Q: What does r²SCAN+U give for KCoO₂ (P4/nmm, #129)?
A: The shear modulus is 20.2 GPa, the Young's modulus is 55.5 GPa, the Poisson ratio is 0.38, the density is 3.78 g/cm³, the hydrostatic bulk modulus is 71.9 GPa and the universal anisotropy index is 22.
Measurements on it find a density of 3.65 g/cm³ (tetragonal, powder, directly measured, not X-ray density).

Q: What does r²SCAN+U give for Cu₂CoB₂O₆ (P2₁/c, #14)?
A: The elastic constant (C11) is 115 GPa, the elastic constant (C12) is 79.0 GPa, the elastic constant (C13) is 93.4 GPa, the elastic constant (C22) is 291 GPa, the elastic constant (C23) is 118 GPa and the elastic constant (C33) is 229 GPa.

Task: estimate the DFT-r2SCAN result for YScAu₆ (C2/m, #12).
Answer: absorption of a small sphere in water (400 to 700 nm) 25 μm²/μm³ and absorption of a small sphere in water (700 to 1350 nm) 5.1 μm²/μm³

Task: estimate the DFT-r2SCAN result for Sc₄AuZn₃ (P4/mmm, #123).
Answer: colour CIELAB (L*) 73, colour CIELAB (a*) 2, colour CIELAB (b*) 4 and colour CIELAB (C*) 4

Task: estimate the DFT-r2SCAN result for V₆PtGe (Pm3̄, #200).
Answer: plasma frequency 1.76 eV, rms Fermi velocity 1.25 ×10⁵ m/s and resistivity times mean free path 22.5 ×10⁻¹⁶ Ω m²

Q: What does DFT-r2SCAN give for GdZnTl (P63/mmc)?
A: The field gradient Vzz (Gd) is -5.91 ×10²¹ V/m², the field gradient's asymmetry (Gd) is 0.00, the quadrupole coupling size (Gd) is 182 MHz, the highest NQR line (Gd) is 90.8 MHz, the field gradient Vzz (Zn) is 4.70 ×10²¹ V/m² and the field gradient's asymmetry (Zn) is 0.00.

Task: estimate the DFT-r2SCAN result for Ba₂Pd₆PtSb (C2/m, #12).
Answer: quadrupole coupling size (Sb) 214 MHz and highest NQR line (Sb) 62.2 MHz

Q: What does DFT-r2SCAN give for PdPt14Ga (Amm2)?
A: The states at Fermi level with spin-orbit coupling is 1.40 per eV per atom.

Q: What does DFT-r2SCAN give for Au₄SnSb₃ (Pm3̄m, #221) (remark: metallic, and in good metals electrons carry most of the heat)?
A: The bulk over shear modulus is 3.75, the longitudinal sound speed is 3.27 km/s, the transverse sound speed is 1.45 km/s, the mean sound speed is 1.64 km/s, the Debye temperature is 171 K and the minimum lattice thermal conductivity is 0.42 W/(m K).

Task: estimate the DFT-r2SCAN result for TiRuPtZn (F4̄3m, #216).
Answer: shear modulus 102 GPa, Young's modulus 264 GPa, Poisson ratio 0.30, density 12 g/cm³, hydrostatic bulk modulus 221 GPa and universal anisotropy index 0.18

Q: What does DFT-r2SCAN give for La₂PaPuN₆ (P2₁/c, #14)?
A: The hole mass (at 11° from a) is 1.2 m_e, the hole mass (at 11° from the normal to the ab plane) is 1.7 m_e and the hole mass (along b) is 2.1 m_e.

Task: estimate the DFT-r2SCAN result for Y₂FeZnC (P4/mmm, #123).
Answer: quadrupole coupling size (Zn) 2.18 MHz, highest NQR line (Zn) 0.653 MHz, field gradient Vzz (C) -2.20 ×10²¹ V/m² and field gradient's asymmetry (C) 0.00

Task: estimate the r²SCAN+rVV10 result for Rb2AuCdO (P21/m).
Answer: unscreened plasma energy of free electrons 2.97 eV, least unscreened plasma energy over polarisations 0.73 eV, lowest plasmon 2.42 eV, width of clear window above plasmon 0.00 eV, sunlight absorbed by an opaque piece 64 % and daylight through a 10 nm film 73 %

Task: estimate the DFT-r2SCAN result for TaNiSi (Pnma, #62).
Answer: colour CIELAB (L*) 75, colour CIELAB (a*) 1, colour CIELAB (b*) 2 and colour CIELAB (C*) 2

Q: What does r²SCAN+rVV10 give for C7H13Cl2N3O2 (P21)?
A: The electrons per atom (filled shells, C 2p) is 2.6, the band centre from the valence band top (filled shells, C 2p) is -5.19 eV, the electrons per atom (filled shells, H 1s) is 0.6, the band centre from the valence band top (filled shells, H 1s) is -5.99 eV, the electrons per atom (filled shells, O 2p) is 4.4 and the band centre from the valence band top (filled shells, O 2p) is -3.66 eV.

Task: estimate the DFT-r2SCAN result for Sr2AlSi (P21/m).
Answer: mean Bader basin volume (Sr) 22.7 Å³, mean Bader basin volume (Al) 33.0 Å³ and mean Bader basin volume (Si) 43.9 Å³

Task: estimate the r²SCAN+U result for alluaudite-type Na₂Fe₃(PO₄)₃.
Answer: mean Bader charge (Na) 0.90 e, mean Bader charge (Fe) 1.72 e, mean Bader charge (P) 3.88 e and mean Bader charge (O) -1.55 e

Task: estimate the DFT-r2SCAN result for Sc₃RuAl₂ (P4/mmm, #123).
Answer: quadrupole coupling size (Al) 1.47 MHz and highest NQR line (Al) 0.442 MHz

Q: What does r²SCAN+U give for MgV₃O₄F₄ (Pm, #6)?
A: The mean Bader charge (Mg) is 1.80 e, the mean Bader charge (V) is 2.06 e, the mean Bader charge (O) is -1.16 e and the mean Bader charge (F) is -0.84 e.

Q: What does DFT-r2SCAN give for Sr2CoGa3 (P63/mmc)?
A: The quadrupole coupling size (Co) is 35.2 MHz, the highest NQR line (Co) is 7.52 MHz, the field gradient Vzz (Ga) is -7.07 ×10²¹ V/m², the field gradient's asymmetry (Ga) is 0.04, the quadrupole coupling size (Ga) is 29.2 MHz and the highest NQR line (Ga) is 14.6 MHz.

Q: What does DFT-r2SCAN give for La4SnSi3 (Cm)?
A: The bulk over shear modulus is 1.54, the longitudinal sound speed is 4.58 km/s, the transverse sound speed is 2.70 km/s, the mean sound speed is 2.99 km/s, the Debye temperature is 295 K and the minimum lattice thermal conductivity is 0.61 W/(m K).

Q: What does DFT-r2SCAN give for Ti₂NiPtAl₂ (P6̄m2, #187)?
A: The states at the Fermi level per eV per atom of its element (Ti 3d) is 0.86, the states at the Fermi level per eV per atom of its element (Ni 3d) is 0.41, the states at the Fermi level per eV per atom of its element (Pt 5d) is 0.21 and the states at the Fermi level per eV per atom of its element (Al 3p) is 0.27.

Q: What does DFT-r2SCAN give for BaMg2F7 (Cmmm)?
A: The largest spin moment within a sphere is 0.59 μB.

Task: estimate the r²SCAN+rVV10 result for beta-hafnium nitride chloride.
Answer: electron mass (in the ab plane) 0.60 m_e

Task: estimate the r²SCAN+rVV10 result for Au₂InAlTe₄ (I4̄, #82).
Answer: formation energy -0.27 eV per atom

Q: What does r²SCAN+rVV10 give for BaBi₂ (P2₁/m, #11)?
A: The states at the Fermi level per eV per atom of its element (Ba 5d) is 0.057, the states at the Fermi level per eV per atom of its element (Bi 6s) is 0.009 and the states at the Fermi level per eV per atom of its element (Bi 6p) is 0.13.

Q: What does DFT-HSE06 give for Sr₂IrAgC (P4/mmm, #123)?
A: The calculated band gap is 0.00 eV.

Q: What does r²SCAN+rVV10 give for PdAu2Bi4 (C2/m) (remark: metallic, and in good metals electrons carry most of the heat)?
A: The bulk over shear modulus is 3.97, the longitudinal sound speed is 2.91 km/s, the transverse sound speed is 1.26 km/s, the mean sound speed is 1.43 km/s, the Debye temperature is 144 K and the minimum lattice thermal conductivity is 0.35 W/(m K).

Q: What does r²SCAN+rVV10 give for C₆H₄CdNO₅P (P2₁/c, #14)?
A: The field gradient Vzz (P) is -1.45 ×10²¹ V/m² and the field gradient's asymmetry (P) is 0.96.

Q: What does DFT-r2SCAN give for MoIrZn₂ (P4mm, #99)?
A: The resistivity times mean free path along worst axis is 17.3 ×10⁻¹⁶ Ω m².

Task: estimate the DFT-r2SCAN result for AgZnGa6 (C2/m).
Answer: volume 18.2 Å³ per atom

Q: What does DFT-r2SCAN give for La8In2Al (C2/m)?
A: The field gradient Vzz (In) is -6.23 ×10²¹ V/m², the field gradient's asymmetry (In) is 0.59, the quadrupole coupling size (In) is 116 MHz, the highest NQR line (In) is 18.8 MHz, the field gradient Vzz (Al) is -1.44 ×10²¹ V/m² and the field gradient's asymmetry (Al) is 0.87.